Within DFT (LDA), the polar Pca2₁ phase of Hf<sub>0.5</sub>Zr<sub>0.5</sub>O<sub>2</sub> with 6.25 cat.% Y and H on 3.12% of anion sites (zero external stress, one Hf<sub>15</sub>Zr<sub>15</sub>Y<sub>2</sub>O<sub>62</sub>H<sub>2</sub> SQS supercell, one domain, index 1 for the long axis and 3 for the polar axis, pointing along P relative to fluorite) (remark: not checked against measurements) is found to have a piezoelectric constant e33 of -1.55 C/m², a piezoelectric constant e31 of -1.02 C/m², a piezoelectric constant e32 of -1.46 C/m², a piezoelectric constant e15 of -0.11 C/m² and a piezoelectric constant e24 of 0.70 C/m².
GaN (wurtzite), Sr content 25% and Si content 25% of cation sites (zero stress, one Ga<sub>24</sub>Sr<sub>12</sub>Si<sub>12</sub>N<sub>48</sub> special quasirandom structure (SQS), single-domain) was studied in r2SCAN+rVV10 (remark: not checked against measurements; functionals disagree widely), where its piezoelectric constant e33 equals 0.36 C/m².